Computed values

half-Heusler ScPtSb (F-43m) by HSE06 with spin-orbit coupling where it matters, averaged at 300 K, over all directions -> mean hole mass in HSE06 0.31 mₑ
SrMg$_2$Ga$_2$N$_4$ (P4/m, #83), carriers: holes by HSE06 with spin-orbit coupling where it matters, averaged at 300 K, over all directions -> mean hole mass in HSE06 1.79 mₑ
Ag$_2$InGaSeS$_3$ (P1, #1) by HSE06 with spin-orbit coupling where it matters, averaged at 300 K, over all directions -> mean hole mass in HSE06 0.83 mₑ
Ga$_7$AlAs$_8$ (F-43m, #216) by HSE06 with spin-orbit coupling where it matters, averaged at 300 K, over all directions -> mean hole mass in HSE06 0.40 mₑ
Ag$_2$CdSiTe$_4$ (I-4, #82), carriers: holes by HSE06 with spin-orbit coupling where it matters, averaged at 300 K, over all directions -> mean hole mass in HSE06 0.56 mₑ
Ag2BeSnS4 (I-42m) by HSE06 with spin-orbit coupling where it matters, averaged at 300 K, over all directions -> mean hole mass in HSE06 0.88 mₑ
Al4SbAs3 (P-43m) by HSE06 with spin-orbit coupling where it matters, averaged at 300 K, over all directions -> mean hole mass in HSE06 0.49 mₑ
CaZn2N2 (P-3m1) by HSE06 with spin-orbit coupling where it matters, averaged at 300 K, over all directions -> mean hole mass in HSE06 0.72 mₑ
AgIrS$_2$ (P2$_1$/m, #11) by HSE06 with spin-orbit coupling where it matters, averaged at 300 K, over all directions -> mean hole mass in HSE06 0.92 mₑ
Cu2ZnSiTe2Se2 (C2) by HSE06 with spin-orbit coupling where it matters, averaged at 300 K, over all directions -> mean hole mass in HSE06 0.52 mₑ
Zn$_2$Ge$_2$AsP$_3$ (C2, #5) by HSE06 with spin-orbit coupling where it matters, averaged at 300 K, over all directions -> mean hole mass in HSE06 0.41 mₑ
wurtz-stannite Cu$_2$MgSiS$_4$ by HSE06 with spin-orbit coupling where it matters, averaged at 300 K, over all directions -> mean hole mass in HSE06 1.16 mₑ
sulvanite-type Cu3TaSe4 (P-43m) by HSE06 with spin-orbit coupling where it matters, averaged at 300 K, over all directions -> mean hole mass in HSE06 0.73 mₑ
wurtzite GaAs by HSE06 with spin-orbit coupling where it matters, averaged at 300 K, over all directions -> mean hole mass in HSE06 0.39 mₑ [observed: GaAs (F-43m): hole mass = 0.51 m_e (density-of-states)]
Ag2HgSnTe2S2 (C2) by HSE06 with spin-orbit coupling where it matters, averaged at 300 K, over all directions -> mean hole mass in HSE06 0.51 mₑ
ilmenite ZnSnO$_3$ by HSE06 with spin-orbit coupling where it matters, averaged at 300 K, over all directions -> mean hole mass in HSE06 3.82 mₑ
Pb$_5$Te$_4$Se (I4/mmm, #139) by HSE06 with spin-orbit coupling where it matters, averaged at 300 K, over all directions -> mean hole mass in HSE06 0.07 mₑ
SiTe (R3m, #160) by HSE06 with spin-orbit coupling where it matters, averaged at 300 K, over all directions -> mean hole mass in HSE06 0.11 mₑ
petzite (Ag3AuTe2) by HSE06 with spin-orbit coupling where it matters, averaged at 300 K, over all directions -> mean hole mass in HSE06 0.82 mₑ
SrBe$_2$N$_2$ (I4/mcm, #140) by HSE06 with spin-orbit coupling where it matters, averaged at 300 K, over all directions -> mean hole mass in HSE06 2.38 mₑ